Calculated properties

r²SCAN+rVV10 gives the HfS2/HfS2 bilayer in AbC CbA registry with the top layer rotated in plane by 180° (1 GPa pressure applied perpendicular to the layers, first letter is the lowest site, anion sites in capitals) (remark: not checked against measurements) an energy (enthalpy) relative to AbC AcB stacking of 95.36 meV per unit cell and an interlayer spacing between the facing atomic planes of 3.419 Å. r²SCAN+rVV10 gives the SnSe2/SnSe2 bilayer in AbC CbA registry with the top layer rotated in plane by 180° (2 GPa pressure applied perpendicular to the layers, first letter is the lowest site, anion sites in capitals) (remark: not checked against measurements) an energy (enthalpy) relative to AbC AcB stacking of 208.37 meV per unit cell and an interlayer spacing between the facing atomic planes of 3.572 Å. r²SCAN+rVV10 predicts that an antiparallel bilayer of PtSe2 with its upper layer shifted 5/12 of the cell's long diagonal from AbC CbA stacking (under a vertical pressure of 8 GPa, sites lettered from the bottom, anions in capitals, AbC AcB is at 1/3) (remark: not checked against measurements) has an energy (enthalpy) relative to AbC AcB stacking of 48.90 meV per unit cell, an interlayer spacing between the facing atomic planes of 2.446 Å and an electrostatic potential step (vacuum above minus below) of 107.5 mV. HSE06-D3(BJ) on r²SCAN+rVV10 geometries predicts that an antiparallel SnS2 bilayer at the midpoint of the sliding path from AbC AcB to AbC BaC (4 GPa pressure applied perpendicular to the layers, first letter is the lowest site, anion sites in capitals) (remark: not checked against measurements; sensitive to the layer spacing, which this method didn't relax) has an energy (enthalpy) relative to AbC AcB stacking of 61.16 meV per unit cell.